Ir5AuZn6 [Immm], Au_{Ir}^0 (site 3 of 3), 24 atoms per supercell / HSE06 hybrid DFT / density of states within about 0.4 eV of the Fermi level 0.242 states/eV per atom
Cd2Zn3S2Te3 [R3m], V_{S}^0 (next to 1 Cd and 3 Zn), supercell size: 30 atoms, reference: pure elements / r2SCAN+rVV10+SOC (remark: doubtful: it includes the strain energy of another functional's geometry) / formation energy 2.9 eV
Sr3Bi2 [R-3c], neutral H interstitial, 30-atom cell, Bi-rich / HSE06 hybrid DFT (remark: doubtful: it includes the strain energy of another functional's geometry) / formation energy 0.9 eV
Ni3Sn4 [R-3m], V_{Sn}^0 (10-fold site), tin-rich, 28 atoms/cell / DFT (PBEsol) / formation energy 1.7 eV
AlZrTaO6 [P42nm], (100)-oriented surface, t_film = 4.7 Å / HSE06 hybrid DFT / surface energy 1.1 J/m²
clinopyroxene CaZnGe2O6 [C2/c] / HSE06 hybrid DFT / computed widest gap near the Fermi level 4.546 eV / computed gap between filled and empty levels 4.546 eV
Ga2Al2As3Sb [Cmm2], Ge_{As} (site 1 of 2), 1 in every 12 substituted / r2SCAN meta-GGA (remark: doubtful) / substitution energy 1.5 eV
Ba2Au4GaGe3 [P-4m2], V_{Ba}^0, supercell size: 30 atoms, reference: pure elements / r2SCAN meta-GGA / formation energy 3.9 eV
double perovskite MgLa2IrO6 / DFT (PBEsol) / magnetic moment 0.1 μB per atom
ScVSb, thin film exposing the (001) face, thickness ≈ 13 Å, indices referred to the ordered cell / BEEF-vdW / density of states within about 0.2 eV of the Fermi level 0.834 states/eV per atom
BiAl3O6 [C2] / DFT (PBEsol) / shear modulus (Hill average) 33.69 GPa / Young's modulus (Hill average) 87.20 GPa / highest zone-centre vibration of the computed cell 894.8 cm⁻¹ / Poisson's ratio (Hill average) 0.294 / longitudinal speed of sound in a polycrystal 4.991 km/s / transverse speed of sound in a polycrystal 2.696 km/s
PbO2 [Pnma], Y_{Pb}, 1 in every 8 substituted / PET-MAD-S 1.6 (machine-learned potential) / substitution energy -6.1 eV
Pt2B [P63/mmc], Ni_{Pt}, 1 in every 16 substituted / MACE-MPA-0 (machine-learned potential) / substitution energy 0.2 eV
In3Ga2P3Sb2 [Cm] / HSE06 hybrid DFT / computed band gap 0.7 eV
Ga3Al2P4Sb [Cm], (010)-oriented surface, t_film = 5.9 Å / HSE06 hybrid DFT / computed smallest direct gap 1.167 eV
La2Sc4Ge3O2 [I4/mmm], (101)-oriented surface, t_film = 4.2 Å / DFT-LDA / density of states within about 0.2 eV of the Fermi level 0.911 states/eV per atom
ZrAu2Ga, thin film exposing the (110) face, approx. thickness 9 Å, Ag instead of the outermost Au / MS-PBEl / density of states within about 0.2 eV of the Fermi level 0.595 states/eV per atom
IrRh [R-3m], Co_{Ir}, 1 in every 16 substituted / HSE06 hybrid DFT (remark: doubtful) / net spin moment of the cell 1.416 μB
CaLa2As2 [P4/mbm], (100) surface, 4.0 Å film / DFT (PBEsol) / computed band gap 0.0 eV
MgScRhPd [F-43m], (110) surface, 8.9 Å film / HISS / computed band gap 0.0 eV
Al2PAs [R-3m], (11-20) surface, 7.2 Å film / DFT (PBEsol) / work function 4.9 eV
NiCu2 [P-3m1], (0001) surface, 18.4 Å film / HSE06 hybrid DFT / density of states within about 0.2 eV of the Fermi level 0.405 states/eV per atom
Nb2Sn3S7Se3 [Cm], sheet, 2 layers / SG4 (remark: doubtful: the gap is so narrow that the bands may be crossed or inverted) / computed smallest direct gap 0.236 eV
BaSr3Cu2 [C2/m] / HISS / density of states within about 0.4 eV of the Fermi level 0.713 states/eV per atom